Compound	Symmetry	lab value	Method	r2SCAN superconducting critical temperature from the anisotropic Eliashberg equations [K]
ScTi2N2	Immm	-	anisotropic Eliashberg theory in r²SCAN	4.9
orthorhombic TmRuZn	Pnma, orthorhombic	-	anisotropic Eliashberg theory in r²SCAN	0.0
RbAg3Al2	Cmcm	-	anisotropic Eliashberg theory in r²SCAN	0.0
Tb2SeS	R-3m	-	anisotropic Eliashberg theory in r²SCAN	0.3
orthorhombic NbPt5	Cmmm, orthorhombic	-	anisotropic Eliashberg theory in r²SCAN	0.0
Ti2V3C5	C2/m	-	anisotropic Eliashberg theory in r²SCAN	12.4
monoclinic Ho6BeS5	C2/m, monoclinic	-	anisotropic Eliashberg theory in r²SCAN	0.0
Ti2ZnGe3	Amm2	-	anisotropic Eliashberg theory in r²SCAN	0.5
Na7Tl	Fm-3m	-	anisotropic Eliashberg theory in r²SCAN	0.0
hexagonal Hf4GaC3	P63/mmc, hexagonal	-	anisotropic Eliashberg theory in r²SCAN	0.4
hexagonal AcIr3Ga2	P6/mmm, hexagonal	-	anisotropic Eliashberg theory in r²SCAN	4.9
tetragonal Ta	P42/mnm, tetragonal	Ta (bcc, Im-3m): superconducting temperature = 4.47 K	anisotropic Eliashberg theory in r²SCAN	3.2
hexagonal ordered Sr0.5Ca0.5Cd2	P6/mmm, hexagonal	-	anisotropic Eliashberg theory in r²SCAN	0.4